Calculated properties

cubic Sc$_2$O$_3$ (space group Ia-3, No. 206), boron substitutional on oxygen ($\mathrm{B_{O}}$) / DD-RSH-CAM (remark: this charge state isn't settled) / distance from the B atom to its nearest neighbour, O (charge +5) 1.46 Å / displacement of the B atom from the lattice site (charge +5) 2.51 Å / distance from the B atom to its nearest neighbour, O (charge +4) 1.46 Å / displacement of the B atom from the lattice site (charge +4) 2.61 Å / distance from the B atom to its nearest neighbour, O (charge +3) 1.38 Å / displacement of the B atom from the lattice site (charge +3) 2.07 Å
tetragonal perovskite BaTiO$_3$, boron interstitial ($\mathrm{B_{i}}$) / r²SCAN (remark: the perfect host is probably unstable at 0 K) / distance from the B atom to its nearest neighbour, O (charge +3) 1.37 Å
HfZrO$_4$ (space group P-1, No. 2), boron substitutional on oxygen ($\mathrm{B_{O}}$), an ordered alloy, on the 2i site with 1 Hf + 2 Zr + 1 O neighbours at a mean 2.20 Å / r²SCAN / distance from the B atom to its nearest neighbour, O (charge -1) 1.55 Å / displacement of the B atom from the lattice site (charge -1) 1.16 Å / distance from the B atom to its nearest neighbour, Zr (charge -3) 2.15 Å / displacement of the B atom from the lattice site (charge -3) 0.87 Å
hafnon (HfSiO$_4$), boron substitutional on silicon ($\mathrm{B_{Si}}$) / r²SCAN / distance from the B atom to its nearest neighbour, O (charge +1) 1.39 Å / displacement of the B atom from the lattice site (charge +1) 0.50 Å / distance from the B atom to its nearest neighbour, O (charge 0) 1.46 Å / displacement of the B atom from the lattice site (charge 0) 0.14 Å
cubic Y$_2$O$_3$ (space group Ia-3, No. 206), boron interstitial ($\mathrm{B_{i}}$) / r²SCAN (remark: this charge state isn't settled) / distance from the B atom to its nearest neighbour, O (charge +3) 1.38 Å / distance from the B atom to its nearest neighbour, O (charge +2) 1.37 Å / distance from the B atom to its nearest neighbour, O (charge +1) 1.41 Å
ZnInGaO4 (space group R3m), B on In's site / DD-RSH-CAM / distance from the B atom to its nearest neighbour, O (charge +2) 1.48 Å / displacement of the B atom from the lattice site (charge +2) 0.76 Å / distance from the B atom to its nearest neighbour, O (charge 0) 1.41 Å / displacement of the B atom from the lattice site (charge 0) 1.04 Å